| Compound | Symmetry | experiment | Functional | Remark | Formation energy [eV per atom] |
|---|---|---|---|---|---|
| ordered MoGe0.75Sn0.25 | R3m | - | SCAN | doubtful: it includes the strain energy of another functional's geometry | 0.4 |
| BrClSeV | Imm2 | - | PBE+D3(BJ) | - | -0.8 |
| MoCo | R-3m | - | RPBE | not the ground state | 0.3 |
| MoWN2 | P4/mmm | - | WC | doubtful: it includes the strain energy of another functional's geometry | 0.0 |
| Bi2O3 | P-42_1c | Bi2O3 (monoclinic, P21/c): formation enthalpy -574 kJ/mol (298 K) | r²SCAN | - | -1.3 |
| BGa5N4Sb2 | P3m1 | - | r²SCAN | - | -0.2 |
| O5TiW | Amm2 | - | r2SCAN+rVV10 | doubtful: it includes the strain energy of another functional's geometry | -2.7 |
| P2W | C2/m | - | optB86b-vdW | doubtful: it includes the strain energy of another functional's geometry | -0.4 |
| CaGa2LiNi2 | Cmcm | - | GGA-PBE | - | -0.4 |
| CdGePSb | R3m | - | GGA-PBE | doubtful: it includes the strain energy of another functional's geometry | 0.2 |
| MgZnO2 | C2 | - | LDA | doubtful: it includes the strain energy of another functional's geometry | -2.2 |
| PbSiZr2 | Pmn2_1 | - | TPSS | doubtful: it includes the strain energy of another functional's geometry | -0.4 |
| Ge4Ru3Si | P3m1 | - | MS2 | doubtful: it includes the strain energy of another functional's geometry | 0.1 |
| Mg4SSeTe2 | P-42m | - | PET-OMat-S+D3(BJ) (machine-learned potential) | - | -1.1 |
| LaLuO8Ta2 | P2 | - | r²SCAN | doubtful: it includes the strain energy of another functional's geometry | -3.5 |
| GePbSe3 | R3m | - | LDA | doubtful: it includes the strain energy of another functional's geometry | -0.2 |